DFT results

| Crystal | Symmetry | Method | Shear modulus G [GPa] | Modulus of elasticity in tension [GPa] |
|---|---|---|---|---|
| triclinic Zn₄Fe₄Rh₃TiO₁₆ | P-1 | r2SCAN+U | 60 | 164 |
| orthorhombic ScFeSi | Pnma | r²SCAN | 70 | 173 |
| Ca2Pt2Si | C2/c | r2SCAN+rVV10 | 43 | 111 |
| Nb2W3Mo4 | I4/mmm | r²SCAN | 115 | 302 |
| Zn4Se3S | Pmm2 | r2SCAN+rVV10 | 31 | 81 |
| monoclinic HoTiO₃Cl | C2/m | r²SCAN | 45 | 117 |
| Li2CuSn | F-43m | r2SCAN+rVV10 | 39 | 96 |
| KGeAs | P63mc | r²SCAN | 24 | 58 |